Calculated properties

## Mo (space group Im-3m, no. 229), cleavage fracture on a (100) plane decorated with Zr_Mo substitutional defects, 2.52 Zr atoms/nm² (1 per 4 primitive surface cells), charge-neutral supercell, cleaved between atomic layers 1.58 Å apart
PBEsol on rescaled r2SCAN geometries results
remark: the same calculation in r2SCAN missed its lab check; may be of another magnetic state
change in relaxed cleavage energy per zirconium atom (energy of segregation from the crystal to the cleaved surface, negative means embrittlement): -1.14 eV
relative change in relaxed work of separation with respect to the pure crystal: -6.6 %